Simulation summary

Ti$_{3}$Ru [P4/mmm, tetragonal], (110) slab, film thickness 6.4 Å / WC / work function 3.7 eV
Ti$_{4}$InSbN$_{2}$ [P-6m2, hexagonal], (11-20) slab, film thickness 4.7 Å / GGA-PBEsol / work function 3.9 eV
Ag$_{3}$Zn$_{4}$Al$_{4}$ [P-1, triclinic], (100) slab, film thickness 14.1 Å / HSE / work function 4.3 eV
FePtPdNi [I-4m2, tetragonal], (100) slab, film thickness 5.7 Å / HSE / work function 4.6 eV
CaRu$_{2}$GeAs [I4mm, tetragonal], (100) slab, film thickness 6.3 Å / vdW-DF3-opt2 / work function 4.4 eV
Ag4Cu3 [C2/m], (100) surface, 9.4 Å film / r²SCAN / work function 4.4 eV
β-LiSn, (001) slab, film thickness 4.3 Å / r²SCAN / work function 4.0 eV
La$_{6}$Co$_{2}$Pd, (11-20)-oriented film, ~14 Å thick ({10-10} of the parent hexagonal lattice) / GGA-PBEsol / work function 2.7 eV
V$_{4}$Mo$_{3}$ [R-3m, rhombohedral], (0001) slab, film thickness 12.4 Å / r²SCAN / work function 3.9 eV
Pt$_{6}$Cu$_{5}$As [Immm, orthorhombic], (001) slab, film thickness 11.8 Å / HSE / work function 5.0 eV
Ca$_{3}$La$_{4}$ [I4/mmm, tetragonal], (101) slab, film thickness 11.1 Å / HSE / work function 2.8 eV
Hf$_{2}$RuSi$_{2}$ [P4/mbm, tetragonal], (100) slab, film thickness 18.8 Å / HSE12s / work function 4.2 eV
lutetium oxybromide (LuOBr), Te-for-Br substitution in a sheet, 12.5% Te substitution / WC (remark: doubtful) / work function 5.8 eV
RuIr$_{2}$Co$_{2}$ [P-3m1, trigonal], (10-10) slab, film thickness 4.6 Å / PBEsol+SOC / work function 4.8 eV
HfTiAg$_{2}$ [P4mm, tetragonal], (110) slab, film thickness 9.4 Å / GGA-PBEsol / work function 4.3 eV
NaSO2 [P2/c], (001) surface, 8.6 Å film / HSE / work function 4.2 eV
HfZr$_{2}$Co$_{3}$ [P-3m1, trigonal], (10-10) slab, film thickness 11.5 Å / HSE (remark: doubtful) / work function 3.5 eV
Ti2Sn3Se10 [C2/m], sheet, 2 layers / r²SCAN+D3(BJ) / work function 6.0 eV
Ga2BiSbO8 [Cmmm], (100) surface, 9.7 Å film / LDA / work function 7.4 eV
V3Rh7 [C2/m], (100) surface, 13.3 Å film / r²SCAN / work function 4.3 eV
Sc2PTe2 [R-3m], sheet, 2 layers / HSE06+D3(BJ) (remark: doubtful) / work function 5.8 eV
Pt$_{6}$Ge$_{3}$Si [Amm2, orthorhombic], (010) slab, film thickness 7.0 Å / BEEF-vdW / work function 5.0 eV
Rb$_{4}$Hg$_{2}$O [C2/m, monoclinic], (110) slab, film thickness 12.3 Å / HISS / work function 1.8 eV
MnFeB$_{2}$ [Amm2, orthorhombic], (010) slab, film thickness 8.7 Å / MS-PBEl / work function 4.2 eV